Compound  Symmetry  Method  Reflectance at 450 nm [%]  Reflectance at 550 nm [%]  Reflectance at 633 nm [%]  Reflectance at 650 nm [%]
Y6Si2AsSe3  C2/m  r2SCAN  32  33  35  35
Ra2CeIrO6  Fm-3m  r2SCAN  12  14  16  18
CaNiAl3  Pnma  r2SCAN  54  52  52  52
BaMgCuGe2  I-4m2  r2SCAN  44  45  44  44
HfTaCAs  P-3m1  r2SCAN  41  48  53  54
Sr2Ir5B4  Fmmm  r2SCAN  45  49  49  48
HfZrPd2Cu2Ga2  P-4m2  r2SCAN  41  44  51  52
HfPdAu  I4mm  r2SCAN  44  41  34  33
ordered W0.5Mo0.5  Fd-3m  r2SCAN  55  55  60  60
CaLa7  Fm-3m  r2SCAN  70  71  70  71
Ca2Ag3Al5  Ibam  r2SCAN  46  55  61  62
Cr2Fe3Ge2  R3m  r2SCAN  52  54  56  55
Ta2ZnC  P6_3/mmc  r2SCAN  41  51  53  53
Pd4Cu3As  I4/mmm  r2SCAN  52  62  64  63
BaPdBi  P-6m2  r2SCAN+rVV10  25  50  49  47
Sr2Pt3AuGe4  P-4m2  r2SCAN  52  57  64  65